Computed values

optB88-vdW//rev-vdW-DF2 run on ZnF_ads → Zn_ads + F_ads on the (110) surface of tungsten (remark: this method puts whole depositions too far uphill) finished: reaction energy E_rxn, non-interacting separate adsorbates = -0.25 eV
rev-vdW-DF2 run on Mo(NH₃)* dissociation to Mo(NH₂)* and H* on the Mo/N termination of β-Mo₂N(001) (remark: this method puts whole depositions too far uphill) finished: reaction energy E_rxn, non-interacting separate adsorbates = -0.56 eV
ωB97M-V//r2SCAN+rVV10 run on a-Si₃N₄ with 4.3 NH₂/nm² and 4.3 NH/nm², reaction N-H* + Ru(EtCp)2 → N-Ru(EtCp)* + EtCpH (Ru(EtCp)2 = bis(ethylcyclopentadienyl)ruthenium) at a full inhibitor layer of butanoic acid (bound by nPrCOOH + NH2* → C4H7O2* + NH3; 4.3 per nm²), less one molecule per cell,, 1.16 nm² surface unit cell (remark: not checked against measurements; its edge-sharing tetrahedra may be unusually reactive; one patch of a glass that a learned potential made; the slab has a lower form) finished: ΔE_r for forming the adsorbed products from the non-interacting reactants = 1.92 eV
r2SCAN+rVV10 run on clean ruthenium (0001) surface, reaction Ru(chd)(CO)3 → Ru(chd)(CO)3* (between the inhibitors; Ru(chd)(CO)3 = tricarbonyl(1,3-cyclohexadiene)ruthenium) at a full inhibitor layer of trimethoxy(propyl)silane (bound by Si(nPr)(OMe)3 → SiC6H15O3* + ½ H2; 1.9 per nm²), 1.57 nm² surface unit cell (remark: not checked against measurements; the inhibitors move aside, over an unknown barrier) finished: ΔE_r for forming the adsorbed products from the non-interacting reactants = -2.22 eV
r2SCAN+rVV10//rev-vdW-DF2 run on HN(CH₃)₂ formation on Al/Ir-terminated IrAl(110) via Al(N(CH₃)₂) + H → Al + HN(CH₃)₂ (all species adsorbed) (remark: this method puts whole depositions too far uphill) finished: reaction energy E_rxn, non-interacting separate adsorbates = 0.97 eV
optB88-vdW//rev-vdW-DF2 run on Co(CO)(ads) → Co(ads) + CO(ads) on CoSi₂(110) with mixed Co/Si termination (remark: this method puts whole depositions too far uphill) finished: reaction energy E_rxn, non-interacting separate adsorbates = -0.23 eV
optB88-vdW//rev-vdW-DF2 run on CHCHO(ads) → CHCO(ads) + H(ads) on the Mo(111) surface (remark: not checked against measurements) finished: reaction energy E_rxn, non-interacting separate adsorbates = -0.28 eV
optB88-vdW//rev-vdW-DF2 run on HCHO(ads) → HCO(ads) + H(ads) on the Ir(111) surface (remark: not checked against measurements) finished: reaction energy E_rxn, non-interacting separate adsorbates = -0.61 eV
RPBE//rev-vdW-DF2 run on formation of acac_ads and H_ads from Hacac_ads on the Rh(211) slab, Hacac: acetylacetone (enol), acac: acetylacetonate (remark: not checked against measurements) finished: reaction energy E_rxn, non-interacting separate adsorbates = -0.22 eV
rev-vdW-DF2 run on the reaction CH3CH(C)NCHCNC(CH2)CH2* + O* → CH3CH(C)NCHCNC(CH)CH2* + OH* on Ni(111) (remark: not checked against measurements) finished: reaction energy E_rxn, non-interacting separate adsorbates = 0.74 eV
r2SCAN+rVV10 run on a-HfO₂ with a surface OH coverage of 6.7 per nm², reaction O-[C6H11]* + Hf(NMe2)4 → O-Hf(NMe2)3* + [C6H11]NMe2 (Hf(NMe2)4 = tetrakis(dimethylamido)hafnium) at a full inhibitor layer of 3-hexyne (bound by hexyne + H* → C6H11*; 2.5 per nm²), 1.19 nm² surface unit cell (remark: not checked against measurements; one patch of a glass that a learned potential made) finished: ΔE_r for forming the adsorbed products from the non-interacting reactants = -0.72 eV
rev-vdW-DF2//r2SCAN+rVV10 run on Nb(110) with 3.3 Cl per nm² on its terrace, etch step *NbOCl + *Cl → NbOCl2(g) (the Nb is an adatom, and takes Cl from the terrace), 1.23 nm² cell (remark: not checked against measurements; the open-shell product is less sure) finished: ΔE to the separated products = 5.33 eV, desorption energy of the gaseous reaction product = 4.85 eV, E_des (from the most stable adsorbed form found) = 4.99 eV
optB88-vdW//rev-vdW-DF2 run on the reaction Al(CH3)2Cl* + Ti(CH3)Cl3* → Al(CH3)2Cl2* + Ti(CH3)Cl2* on Al-terminated γ-TiAl(110) (remark: this method puts whole depositions too far uphill) finished: reaction energy E_rxn, non-interacting separate adsorbates = 0.37 eV
rev-vdW-DF2//r2SCAN+rVV10 run on Si(111):F (1 F per top Si), etch step (*Si)SiF3 + HCl(g) → *SiH + SiClF3(g) (HCl breaking the last Si-Si back bond; once the site has reacted with 2 F2), 1.15 nm² supercell (remark: not checked against measurements; an adsorbed atom starts beneath the surface; may include the relief of strain in an etched pit; other bonds change too) finished: ΔE (separated reactants → adsorbed products) = -1.07 eV
RPBE//rev-vdW-DF2 run on decomposition of adsorbed CH₃C(CH₂)O to adsorbed CH₃CO and adsorbed CH₂ on the Cu(111) surface (remark: not checked against measurements) finished: reaction energy E_rxn, non-interacting separate adsorbates = 1.40 eV
RPBE//rev-vdW-DF2 run on Co(CH₂CHCH₂)(CO)₂(a) → Co(CH₂CHCH₂)(CO)(a) + CO(a), CoAl(110), Al/Co termination (remark: this method puts whole depositions too far uphill) finished: reaction energy E_rxn, non-interacting separate adsorbates = -0.04 eV